First-principles data

Crystal; Case; Theory; Total charge on the outer waters from IAO population analysis [e]
Co(CH2N5)(CH3N5)(OH)(H2O)3⁺ (aq); "octahedral, singlet, ligand bound by 2 ring N, protonated at ring N; ligand, in any protonation state: 5-aminotetrazolate"; ωB97M-V/SMD//B3LYP-D4 with 12 explicit outer waters; 0.21
aqueous [Hf(C6H4NO2)(OH)(H2O)5]²⁺; "dodecahedral, singlet, ligand bound by 1 carboxyl O and 1 ring N; ligand, in any protonation state: picolinate"; ωB97M-V/SMD//B3LYP-D4 with 12 explicit outer waters; 0.58